ordered Hf0.5Zr0.5O2 (Pc, #7), Al–Ti defect pair (AlZr–TiHf), polar orthorhombic phase, Hf and Zr in alternate (001) planes, charge -2, spin 1/2, about C1 symmetry, nucleus: Ti with 6 O at 2.02 to 2.20 Å, part of the defect and with the most spin by r²SCAN on HSE06 geometries (remark: transition-metal guests' couplings missed their lab check; the orbital term is left out, and may be large; in a test radical the isotropic part was over 25% off the all-electron value) → dipolar hyperfine constant T for ⁴⁷Ti (A∥ = a_iso + 2T) 15.8 MHz
rutile TiO2 (P42/mnm), Pt on Ti's site, charge -1, spin 1/2, about D2h symmetry, nucleus: Ti with 6 O at 1.91 to 2.01 Å, 2.95 Å from the atom with the most spin, mean of 2 alike by r²SCAN on HSE06 geometries (remark: hardly checked against measurements for such a metal; the orbital term is left out, and may be large; in a test radical the isotropic part was over 25% off the all-electron value) → dipolar hyperfine constant T for ⁴⁷Ti (A∥ = a_iso + 2T) -0.47 MHz
aluminum nitride, O–Ti defect pair (ON–TiAl), charge 0, spin 1, about Cs symmetry, nucleus: Ti with 3 N at 2.06 to 2.14 Å and 1 O at 2.16 Å, part of the defect and with the most spin by PBEsol on HSE06 geometries (remark: transition-metal guests' couplings missed their lab check; the orbital term is left out, and may be large) → dipolar hyperfine constant T for ⁴⁷Ti (A∥ = a_iso + 2T) -2.98 MHz